First-principles data

abstraction AlH(CH₃)₂(g) + NH₂(g) → AlH(CH₂)(CH₃)(g) + NH₃(g); transition-state theory with Eckart tunneling on ωB97M-V//ωB97X-D3(BJ) (remark: overstated, as the saddle lies below the reactants); common logarithm of the limiting high-pressure reaction probability per collision at 100 °C -0.9; common logarithm of the limiting high-pressure reaction probability per collision at 200 °C -1.6; common logarithm of the limiting high-pressure reaction probability per collision at 300 °C -2.0; common logarithm of the limiting high-pressure reaction probability per collision at 400 °C -2.3
wurtzite AlN alloyed with Mg and W at 25% and 8.33% of the cation sites, respectively, zero stress, single Al₃₂Mg₁₂W₄N₄₈ SQS, monodomain state; r2SCAN+rVV10 (remark: not checked against measurements); piezoelectric modulus e33 1.84 C/m2; piezoelectric modulus e31 -0.53 C/m2; piezoelectric modulus e15 -0.28 C/m2; e31,f piezoelectric coefficient of a substrate-clamped film -1.31 C/m2
isolated neutral Nb–Re atom pair, pair potential normalized to the Coulomb repulsion of the bare nuclei, lowest electronic state obtained; scalar-relativistic r2SCAN (remark: not checked against measurements); screening function at an interatomic distance of 0.8 Å 0.0112; screening function at an interatomic distance of 0.9 Å 0.00747; screening function at an interatomic distance of 1 Å 0.00492
W (Im-3m), Al on W's site at the top of the slip by 1/2[1-11] on (110); PBEsol on r2SCAN geometries (remark: not checked against measurements); segregation energy at the site closest to the fault plane (negative = bound) -0.496 eV
gas-phase reaction C6H5NH2 + Si(NH2)4 → NH3 + Si(NH2)3(NHC6H5), second reactant: a molecular model of an amino group; surface modeled: silicon nitride; transition-state theory with Eckart tunneling on PW6B95-D3(BJ)//ωB97X-D3(BJ) (remark: not checked against measurements); log10 k_HPL at 100 °C (k in cm³/molecule/s) -31.0; log10 k_HPL at 200 °C (k in cm³/molecule/s) -27.8; log10 k_HPL at 300 °C (k in cm³/molecule/s) -25.6; log10 k_HPL at 400 °C (k in cm³/molecule/s) -24.1
the reactant complex of the gas-phase abstraction GaF3 + H → GaF2 + HF, doublet; PW6B95-D3(BJ)//ωB97X-D3(BJ) (remark: not checked against measurements); enthalpy relative to the separated reactants at 298 K -9.5 kJ/mol
polar o-HfO₂ co-doped on the cation sublattice with In (3.12%) and Ta (3.12%), σ = 0, Hf₃₀InTaO₆₄ SQS (one configuration), homogeneous P reversal through P4_2/nmc; DFT (LDA) (remark: the same calculation in r2SCAN+rVV10 missed its lab check; real films switch at far lower fields); intrinsic switching field from the maximum slope of the energy path, forward 19.0 MV/cm; intrinsic coercive field from max. dE/dP along the path, backward switching 18.8 MV/cm
Si adatom on Mo(110) precovered with 10.7 Si atoms per nm², surface cell area 1.12 nm²; rev-vdW-DF2 (remark: an adsorbed state may be short-lived); nearest-neighbor distance from adsorbate Si to surface Si 2.45 Å; shortest Si–Mo bond length between adsorbate and surface 2.69 Å
oxygen vacancy in Ru(0001)/a-HfO₂/Ru(0001) stack, 2.2 Å from the outermost electrode layer at interface 1, site with 3 Hf + 1 Ru nearest neighbours, areal density 10.5×10¹³ cm⁻²; hybrid DFT (HSE06) (remark: one site in one model; includes a wider rearrangement of the stack; run without spin; only its sign was checked against measurements); change in electron barrier height, ΔΦ_B,n (positive = higher EWF) -0.22 eV
amorphous Si3N4 with 4.3 NH2 and 4.3 NH per nm², reaction Mo(CO)6 → Mo(CO)5* + CO at a full inhibitor layer of HCOOH (bound by HCOOH + NH2* → CHO2* + NH3; 4.3 per nm²), 1.16 nm² cell, gas at 10 Pa; transition-state theory on optB88-vdW//r2SCAN+rVV10 (remark: not checked against measurements; an unconfirmed saddle; its edge-sharing tetrahedra may be unusually reactive; one patch of a glass that a learned potential made; the separated products may be too high; the slab has a lower form; with estimated vibrations); log₁₀ of the net reaction rate per surface site (s⁻¹) at 150 °C, side reactions ignored -7.9; log₁₀ of the net reaction rate per surface site (s⁻¹) at 250 °C, side reactions ignored -6.4; log₁₀ of the net reaction rate per surface site (s⁻¹) at 350 °C, side reactions ignored -5.4
silicon (111) surface with one OH bonded to every outermost atom, surface Si atom (bonded to 4 Si; 2.4 Å below the surface's top heavy atom; one of 9 alike); r2SCAN+rVV10 (remark: an idealized termination); shortest Si-Si bond distance 2.34 Å; longest Si-Si bond distance 2.36 Å
InGaZnO₄ in a low-density amorphous state at 5.24 g/cm³, O atom (bonded to 1 In, 1 Ga and 1 Zn; 3.54 Å from the defect) at interstitial H (charge -1; as a hydroxyl; nearest metals Zn at 2.4 Å, In at 2.7 Å, Zn at 2.8 Å, In at 2.9 Å and In at 2.9 Å); HSE06 on r2SCAN geometries (remark: such values missed their lab check; a learned potential made the glass; it may ionize in a larger cell; metals trap two of the electrons, and in HSE06 such forms are almost never as stable as charge +1); ¹⁷O NMR quadrupolar coupling parameter C_Q 5.60 MHz
isolated neutral As–Xe atom pair, vs. E_cm, classical scattering on the repulsive part of V(r), lowest state found; scalar-relativistic PBE0 (remark: not checked against measurements); MTCS at 100 eV 5.23 Å²; MTCS at 300 eV 3.19 Å²; MTCS at 1000 eV 1.75 Å²; MTCS at 3000 eV 0.911 Å²
Cl2 adsorbed on amorphous SiO2 with 4.1 Si-CH3 per nm², coverage 0.69 per nm², intact; r2SCAN+rVV10 (remark: one small patch, and a learned potential made the glass; at best metastable, as a reacted form is lower in r2SCAN+rVV10); deformation energy of the substrate 0.01 eV; ΔE_def of the adsorbate 0.00 eV; interaction energy between the deformed adsorbate and the deformed surface -0.40 eV; non-local van der Waals contribution to the adsorption energy -0.22 eV; ZPE change on adsorption 0.02 eV; highest normal-mode wavenumber of the adsorbate in the harmonic approximation 523 1/cm
Ru(0001)/β-Si₃N₄(0001) CSL heterointerface containing Mg, one solute per 1.58 nm² of interface, lattice-matched at 25:3 surface cells with a 30° twist, mismatch strain of 2.6% and 2.6% taken up by Si₃N₄; RPBE (remark: the same calculation in r2SCAN missed its lab check; an idealized interface, with no sites tried inside the Si3N4; includes a transfer of charge that parted faces wouldn't have); solute-induced change in the work of separation per solute atom in the Rice-Wang model, solute on the Si₃N₄ side after fracture (negative = embrittling) 0.00 eV
wurtzite AlN alloyed with In and Y at 4.17% and 4.17% of the cation sites, respectively, relaxed lattice parameters and positions (zero stress), one Al₄₄In₂Y₂N₄₈ SQS, no configurational averaging; hybrid DFT (HSE06) (remark: not checked against measurements); a-axis lattice constant 3.153 Å; unit-cell dimension along the c axis 5.024 Å
gaseous SiMe2(OSiH3), name: dimethyl(siloxo)silicon; binary-encounter-Bethe (BEB) theory on Hartree-Fock orbitals with an ωB97M-V threshold (remark: not checked against measurements); total electron impact ionisation cross-section at 8 eV 0.134 Å²; total electron impact ionisation cross-section at 10 eV 0.492 Å²; total electron impact ionisation cross-section at 12 eV 0.822 Å²; total electron impact ionisation cross-section at 15 eV 1.92 Å²; total electron impact ionisation cross-section at 20 eV 5.16 Å²; total electron impact ionisation cross-section at 30 eV 9.86 Å²
gaseous SiH2FBr⁺, doublet, cation of: bromofluorosilane; ωB97X-D3(BJ); centre-to-ligand Si–H distance 1.467 Å; d(Si–F) 1.561 Å; d(Si–Br) 2.382 Å; Br–Si–F angle 104 deg; Br–Si–H angle 98 deg; smallest angle between Si–F and Si–H bonds at the same Si atom 114 deg
shorted thin-film capacitor of wurtzite-structured GaN(0001) with N-terminated TiN(111) as top and bottom electrodes, single-domain slab with 8 cation planes, TiN in the NaCl structure strained to fit it, atomically abrupt interfaces; PBEsol on r2SCAN+rVV10 geometries (remark: the same calculation in HSE06 missed its lab check; the electrode is strained by up to 6.6%; an electrode reconstructed; sensitive to the k-mesh; in GaN, electron barriers came out too high and hole barriers too low); electron Schottky barrier height with polarization pointing away from the interface 0.92 eV; φ_Bn at the interface where P points from the film into the electrode 0.81 eV; hole injection barrier at the electrode from which the polarization points away 1.01 eV; p-type SBH (polarization into the interface) 1.12 eV
reaction NH₃* + O* → NH₂* + OH* on Si-terminated CoSi₂(111); optB88-vdW//rev-vdW-DF2 (remark: not checked against measurements); Δ_rE for separately adsorbed species -0.54 eV
the aqueous cleavage of the Si-O bond of Si(CH3)3-OSi(OH)3 (a cluster model of a silylated oxide or low-k film) by H2O2 (keeping its O-O bond), 3 further explicit waters, etchant at 1 mol/L, associative path; r2SCAN-D4/SMD//B3LYP-D4 (remark: this method missed its lab check); ΔG(separated reactants → reactant complex) at 25 °C 10.2 kJ/mol; G_rel of the intermediate (adduct, 25 °C, separated reactants as reference) 124.7 kJ/mol; ΔG of the product complex vs. separated reactants (25 °C) 27.9 kJ/mol
hydroxylated monoclinic HfO₂(-111) with 2.3 terminal and 2.3 bridging OH/nm², reaction O-H* + Ru(EtCp)2 → O-Ru(EtCp)* + EtCpH (first ligand exchange), 1.31 nm² surface cell; rev-vdW-DF2//r2SCAN+rVV10 (remark: not checked against measurements; the reference surface relaxed to a lower form); E_ads before reaction (negative = bound) -0.85 eV; reaction energy ΔE, separated reactants → separated products 1.86 eV; reaction energy at the most stable site found, from separated reactants to separated products 0.77 eV; energy of reaction from isolated reactants to adsorbed products, before any product desorbs 0.69 eV; desorption energy of the gaseous product 1.18 eV
bare monoclinic WO₃(001) substrate, ordered monolayer of the phosphonic acid C18H39O3P (R-PO(OH)2 → RPO3H* + H*, R = octadecyl, H* on a surface anion), 1.84 × 10¹⁴ molecules/cm², 1 per cell; BEEF-vdW on rev-vdW-DF2 geometries (remark: this kind of calculation missed its lab check; such changes were mostly too negative; protons moved, so the layer isn't quite the equation's product); surface-dipole contribution to the work function change on coating (vacuum-level step, no band bending) -1.12 eV
the gas-phase ion-pair formation e⁻ + WF5(SMe) → WF4(SMe)⁺ + F⁻ + e⁻; r2SCAN-D4//ωB97X-D3(BJ) (remark: not checked against measurements); thermochemical onset at 0 K 9.37 eV